Computed values

crystal & space group & theory & remark & formation energy from the elements [eV/atom] \\
\hline
CrB-type NbB & - & PET-OMat-S (machine-learned potential) & - & -0.8 \\
Sc3GaO & Pm-3m, #221 & HSE06 & doubtful: it includes the strain energy of another functional's geometry & -1.6 \\
Ta3InB & Pm-3m, #221 & optB88-vdW & - & 0.0 \\
Lu3Pd6Ag2Au & C2/m & vdW-DF2 & doubtful: it includes the strain energy of another functional's geometry & -0.7 \\
LaLuV2O8 & I-4m2, #119 & PBEsol & - & -3.0 \\
Cu3In4 & R-3m, #166 & HSE06 & doubtful: it includes the strain energy of another functional's geometry & 0.0 \\
Mg2Ta2Ti & I4/mmm & MACE-MPA-0 (machine-learned potential) & - & 0.2 \\
Na4AgF4Br & Cm, #8 & r2SCAN & - & -2.3 \\
V4AgCuC2 & P-6m2 & HSE06 & doubtful: it includes the strain energy of another functional's geometry & -0.3 \\
Fe4Cu5 & I4/mmm, #139 & rVV10 & doubtful: it includes the strain energy of another functional's geometry & 0.2 \\
Zr6CN5 & P-3m1 & r2SCAN & - & -1.8 \\
B5N2P2As & Cm & PBEsol & - & -0.3 \\
MgIn2Se2S2 & P1 & r2SCAN & - & -1.0 \\
PdZnF4 & I-4, #82 & PBEsol & - & -1.6 \\
Na2RuO2Cl4 & I4/mmm & r2SCAN+D3(BJ) & - & -1.3 \\
La2PdPtIn2Ga4 & C222, #21 & r2SCAN+D3(BJ) & - & -0.8 \\
RbAgTe & P6_3/mmc, #194 & r2SCAN & - & -0.8 \\
In3GaSe4I4 & P1 & HSE06+D3(BJ) & - & -0.8 \\
TiSiO4 & F-43m & PBEsol & - & -3.0 \\
HfPtZn & P-62m, #189 & r2SCAN & - & -0.9 \\
Cs6OPo2 & P-3m1, #164 & r2SCAN & - & -1.2 \\
Sc2Pd2CuAu & Amm2, #38 & PET-MAD-S 1.6 (machine-learned potential) & - & -0.7 \\
Ca2PtZn & Amm2, #38 & HSE06 & - & -0.7 \\
LuRbO2 & R-3m, #166 & MS2 & doubtful: it includes the strain energy of another functional's geometry & -2.5 \\